Computed values

## h-RuScSi
DFT (PBEsol) results
average volume per atom: 15.1 Å³/atom